Simulation summary

Task: estimate the r²SCAN+rVV10 result for a Sn atom (bonded to 2 Cl, and to Si of the surface) of intact adsorbed SnCl4 on clean Si-Co-Si trilayer-terminated CoSi2(111) (coverage 0.91 × 10¹⁴ cm⁻²) (remark: partly dissociated, with a bond stretched by over 18%; at best metastable, as a reacted form is lower).
Answer: min. Sn-Cl bond distance 2.34 Å, largest bonded Sn–Cl distance 2.35 Å, adsorbate–surface Sn–Si bond length 2.63 Å and vertical position with respect to the top non-H surface atom prior to adsorption 2.5 Å